Calculations on a C atom (bonded to 3 H and Al; C-Al 1.94 Å) of intact adsorbed AlMe2Cl on α-cristobalite SiO2(101) surface with 4.9 single silanol groups per nm² (adsorbate coverage of 0.61 per nm²) with r2SCAN+rVV10 yield an interatomic distance between bonded C and H atoms of 1.09 Å and a height along the surface normal, measured from the adsorbate-free slab's topmost heavy atom of 2.9 Å.